non-crystalline Ga-Zn oxide of metal composition Ga:Zn = 5:1, Ga atom (bonded to 4 O; 3.32 Å from the defect) at an O vacancy holding one H (charge +1; as H on metal; the missing O was bonded to 3 Ga; nearest metals Ga at 1.7 Å, Ga at 1.8 Å, Ga at 2.6 Å, Ga at 3.3 Å and Ga at 3.4 Å); HSE06 on r²SCAN geometries (remark: such values missed their lab check; a learned potential made the glass; includes a lasting rearrangement of the glass); quadrupole coupling C_Q of ⁷¹Ga: 26.8 MHz
amorphous InGaZnO4 (a-InGaZnO4), Ga atom (bonded to 4 O; 2.81 Å from the defect) at an O vacancy with one H 4.1 Å away (charge -1; as H on metal; the missing O was bonded to 2 Ga and 1 Zn; the metals nearest to the vacant site are In at 2.0 Å, In at 2.1 Å, In at 2.4 Å, Ga at 2.8 Å and Ga at 3.5 Å); HSE06 on r²SCAN geometries (remark: such values missed their lab check; a learned potential made the glass; it may ionize in a larger cell; metals trap two of the electrons, and in HSE06 such forms are almost never as stable as charge +1); quadrupole coupling C_Q of ⁷¹Ga: 24.4 MHz
amorphous Ga2O3 (a-Ga2O3), Ga atom (bonded to 4 O; 3.85 Å from the defect) at an O vacancy (charge 0; the missing O was bonded to 4 Ga; nearest metals Ga at 2.0 Å, Ga at 2.1 Å, Ga at 2.3 Å, Ga at 2.3 Å and Ga at 3.1 Å); DFT-r2SCAN (remark: such values missed their lab check; a learned potential made the glass); quadrupole coupling C_Q of ⁷¹Ga: 18.8 MHz; field-gradient asymmetry η: 0.39
a-In–Ga–Zn–O with cation ratio In:Ga:Zn = 1:4:1, Ga atom (bonded to 4 O; 2.33 Å from the defect) at interstitial H (charge -1; as a hydroxyl; nearest metals Ga at 2.3 Å, Zn at 2.6 Å, Ga at 2.6 Å, In at 2.8 Å and Zn at 2.9 Å); HSE06 on r²SCAN geometries (remark: such values missed their lab check; a learned potential made the glass; metals trap two of the electrons, and in HSE06 such forms are almost never as stable as charge +1; includes a lasting rearrangement of the glass); quadrupole coupling C_Q of ⁷¹Ga: 27.7 MHz
amorphous In-Ga-Zn oxide (In:Ga:Zn = 3:1:1), Ga atom (bonded to 4 O; 2.61 Å from the defect) at interstitial H (charge -1; as a hydroxyl; nearest metals Zn at 2.4 Å, In at 2.6 Å, Ga at 2.6 Å, In at 2.7 Å and In at 2.9 Å); DFT-r2SCAN (remark: such values missed their lab check; a learned potential made the glass; metals trap two of the electrons, and in HSE06 such forms are almost never as stable as charge +1; includes a lasting rearrangement of the glass); quadrupole coupling C_Q of ⁷¹Ga: -7.3 MHz; field-gradient asymmetry η: 0.39
amorphous In-Ga oxide (In:Ga = 1:5), Ga atom (neighbours O at 1.81, 1.83, 1.88 and 2.07 Å; nearest metal Ga at 2.84 Å; 2.88 Å from the defect) at an O vacancy (charge +2; the missing O was bonded to 1 In and 2 Ga; nearest metals In at 2.3 Å, Ga at 2.5 Å, Ga at 2.9 Å, Ga at 3.1 Å and Ga at 3.3 Å); HSE06 on r²SCAN geometries (remark: such values missed their lab check; a learned potential made the glass; includes a lasting rearrangement of the glass); quadrupole coupling C_Q of ⁷¹Ga: 36.2 MHz; field-gradient asymmetry η: 0.65
non-crystalline Ga-Zn oxide of metal composition Ga:Zn = 1:1, Ga atom (bonded to 4 O; 3.32 Å from the defect) at an O vacancy holding one H (charge +1; as H on metal; the missing O was bonded to 2 Ga and 1 Zn; nearest metals Ga at 1.8 Å, Ga at 2.7 Å, Zn at 3.0 Å, Zn at 3.5 Å and Ga at 3.6 Å); HSE06 on r²SCAN geometries (remark: such values missed their lab check; a learned potential made the glass); quadrupole coupling C_Q of ⁷¹Ga: 27.8 MHz
non-crystalline Ga-Zn oxide of metal composition Ga:Zn = 2:1, Ga atom (bonded to 4 O at 1.83 to 1.89 Å) (the lower in coupling of 2 such), defect-free, quenched sample 3; r²SCAN with semicore states (remark: such values missed their lab check; a learned potential made the glass; the sign means little, as η is near 1); quadrupole coupling C_Q of ⁷¹Ga: -14.2 MHz
non-crystalline In-Ga oxide of metal composition In:Ga = 2:1, Ga atom (bonded to 6 O; to 5 O without the defect; 2.60 Å from the defect) at an O vacancy (charge +2; the missing O was bonded to 2 In and 2 Ga; nearest metals In at 1.8 Å, Ga at 2.1 Å, In at 2.2 Å, Ga at 2.6 Å and Ga at 3.4 Å); DFT-r2SCAN (remark: such values missed their lab check; a learned potential made the glass; includes a lasting rearrangement of the glass); quadrupole coupling C_Q of ⁷¹Ga: -18.2 MHz; field-gradient asymmetry η: 0.84
amorphous In-Ga-Zn oxide (In:Ga:Zn = 2:1:1), Ga atom (bonded to 5 O; 3.94 Å from the defect) at an O vacancy (charge 0; the missing O was bonded to 2 In, 1 Ga and 1 Zn; nearest metals Ga at 2.2 Å, Zn at 2.2 Å, In at 2.3 Å, In at 2.6 Å and In at 3.0 Å); DFT-r2SCAN (remark: such values missed their lab check; a learned potential made the glass; includes a lasting rearrangement of the glass); quadrupole coupling C_Q of ⁷¹Ga: 9.7 MHz; field-gradient asymmetry η: 0.45
amorphous In-Ga oxide (In:Ga = 1:2), Ga atom (bonded to 4 O; 2.79 Å from the defect) at an O vacancy holding one H (charge +1; as H on metal; the missing O was bonded to 3 Ga; nearest metals Ga at 1.6 Å, Ga at 2.8 Å, Ga at 2.9 Å, In at 3.1 Å and Ga at 3.5 Å); LAK on r²SCAN geometries (remark: such values missed their lab check; a learned potential made the glass); quadrupole coupling C_Q of ⁷¹Ga: 13.2 MHz
amorphous In-Ga-Zn oxide (In:Ga:Zn = 2:3:1), Ga atom (bonded to 4 O; 3.38 Å from the defect) at interstitial H (charge +1; as a hydroxyl; nearest metals Ga at 2.5 Å, In at 2.6 Å, Ga at 2.7 Å, In at 2.9 Å and Ga at 2.9 Å); DFT-r2SCAN (remark: such values missed their lab check; a learned potential made the glass; the sign means little, as η is near 1); quadrupole coupling C_Q of ⁷¹Ga: 12.6 MHz; field-gradient asymmetry η: 0.98
a-In–Ga–Zn–O with cation ratio In:Ga:Zn = 3:2:1, Ga atom (bonded to 4 O at 1.82 to 1.85 Å), defect-free, quenched sample 5; LAK on r²SCAN geometries (remark: such values missed their lab check; a learned potential made the glass); quadrupole coupling C_Q of ⁷¹Ga: -7.4 MHz
non-crystalline Ga-Zn oxide of metal composition Ga:Zn = 1:2, Ga atom (bonded to 4 O; 2.12 Å from the defect) at an O vacancy with one H 4.0 Å away (charge -1; as H on metal; the missing O was bonded to 1 Ga and 2 Zn; the metals nearest to the vacant site are Zn at 1.4 Å, Zn at 1.7 Å, Ga at 2.1 Å, Ga at 3.1 Å and Zn at 3.2 Å); HSE06 on r²SCAN geometries (remark: such values missed their lab check; a learned potential made the glass; metals trap two of the electrons, and in HSE06 such forms are almost never as stable as charge +1); quadrupole coupling C_Q of ⁷¹Ga: 36.8 MHz
a-In–Ga–Zn–O with cation ratio In:Ga:Zn = 1:3:2, Ga atom (bonded to 4 O; 2.50 Å from the defect) at interstitial H (charge -1; as H on metal; nearest metals Ga at 1.8 Å, In at 2.1 Å, Ga at 2.5 Å, Zn at 2.6 Å and Ga at 2.6 Å); HSE06 on r²SCAN geometries (remark: such values missed their lab check; a learned potential made the glass; usually not the lowest form at this charge; the sign means little, as η is near 1); quadrupole coupling C_Q of ⁷¹Ga: -14.9 MHz